[LDA] AbA-BcB-CaC-stacked MoSe2/WSe2/MoSe2 heterotrilayer (bottom layer first), sites lettered from the bottom, anions in capitals, strained to a common lattice (remark: not checked against measurements): interlayer spacing between layers 1 and 2 from the bottom (nearest atomic planes) = 3.067 Å, interlayer spacing between layers 2 and 3 from the bottom (nearest atomic planes) = 3.057 Å
[LDA] 7-layer WSe2 with AbA BcB CaC AbA BcB CaC AbA stacking, sites lettered from the bottom, anions in capitals (remark: not checked against measurements): interlayer spacing between layers 1 and 2 from the bottom (nearest atomic planes) = 3.075 Å, interlayer spacing between layers 2 and 3 from the bottom (nearest atomic planes) = 3.086 Å, interlayer spacing between layers 3 and 4 from the bottom (nearest atomic planes) = 3.089 Å, interlayer spacing between layers 4 and 5 from the bottom (nearest atomic planes) = 3.089 Å, interlayer spacing between layers 5 and 6 from the bottom (nearest atomic planes) = 3.086 Å, interlayer spacing between layers 6 and 7 from the bottom (nearest atomic planes) = 3.076 Å